Calculated properties

## tetragonal AsPSi$_2$TaV in P4mm
r²SCAN+SOC results
remark: doubtful: it includes the strain energy of another functional's geometry
energy of mixing from TaVSi2As2 and TaVSi2P2 in the P4mm structure: 27.88 meV/atom

## orthorhombic HgS$_3$Zn$_2$ (0 1 0) in Fdd2, 11.7-Å-thick slab
HSE06 results
electron affinity: 3.99 eV

## tetragonal HfZn$_3$Zr$_{12}$ in P4/mmm, neutral Zr monovacancy (site 2 of 5), 32-atom supercell, referenced to the pure elements
r²SCAN results
formation energy: 1.61 eV

## orthorhombic ordered CaGa$_{0.5}$Al$_{0.5}$ in Cmcm, In replacing Al, 1 in every 8 substituted
PBEsol results
substitution energy: -0.22 eV